First-principles data

Task: estimate the DFT-r2SCAN result for FeGaAl in I4mm.
Answer: ΔEf -0.1 eV atom⁻¹

Task: estimate the PET-MAD-S 1.6+D3(BJ) (machine-learned potential) result for NaLi2AgI4 in Aem2.
Answer: ΔEf -1.3 eV atom⁻¹

Task: estimate the DFT-PBEsol result for MgCdCu3Ga in P63mc.
Answer: ΔEf -0.2 eV atom⁻¹

Q: What does SevenNet-0 (machine-learned potential) give for PtNi5 in P-62m?
A: The ΔEf is 0.0 eV atom⁻¹.